crystal	space group	theory	E_f [eV atom⁻¹]
SnTaS3Se	P3m1, #156	HSE06+D3(BJ)	-0.68
SnIn6ZnN8	P-42m, #111	PET-OMat-S (machine-learned potential)	0.05